DFT results

Zn2TeS (Pmc21) / DFT-LDA (remark: doubtful: it includes the strain energy of another functional's geometry) / energy of mixing ΔE_mix (reference states: ZnS and ZnTe, both in space group P63mc) 42.99 meV per atom